Computed values

With r2SCAN+U shifted to the HSE06 gap, we obtain for monoclinic Mn<sub>2</sub>HfF<sub>8</sub> (C2/m, no. 12) an optical absorption edge at 1 μm⁻¹ (direct transitions only) of 6.37 eV, a calculated optical absorption onset relative to E<sub>g</sub> of 0.56 eV, an optical absorption edge at 10 μm⁻¹ (direct transitions only) of 7.71 eV, an α<sub>dir</sub>(589 nm) of 0.00 per μm and an ideal solar cell efficiency for a 0.5 μm thick absorber with direct absorption only of 0.0 %. Calculations on C7H6FNS (P-1) with r2SCAN+rVV10 shifted to the HSE06 gap yield an optical absorption edge at 1 μm⁻¹ (direct transitions only) of 3.27 eV, a calculated optical absorption onset relative to E<sub>g</sub> of 0.37 eV, an optical absorption edge at 10 μm⁻¹ (direct transitions only) of 3.59 eV, an α<sub>dir</sub>(589 nm) of 0.00 per μm and an ideal solar cell efficiency for a 0.5 μm thick absorber with direct absorption only of 2.2 %.